First-principles data

According to PET-MAD-S 1.6 (machine-learned potential), orthorhombic In$_{4}$AlP$_{3}$Sb$_{2}$ (space group Imm2) (remark: without LO-TO splitting) has a highest optical phonon frequency at Γ of 367 cm-1.
At the SCAN level, rhombohedral B$_{2}$Al$_{3}$N$_{3}$P$_{2}$ (space group R3m) shows a N(E) within ~0.2 eV of E$_{F}$ of 0.095 states/eV per atom.
According to DFT (r2SCAN), cubic NaSrHgBi (space group F$\bar{4}$3m) (-4.5% biaxial strain in (001), no Poisson relaxation) has an energy relative to the unstrained structure of 31.72 meV/atom and a mean in-plane normal stress in the tension-positive convention of -4.015 GPa.
According to DFT (r2SCAN), orthorhombic Zn$_{2}$CdTe$_{3}$ (space group Cmc2$_{1}$) has an atomic volume of 30.7 Å^3/atom.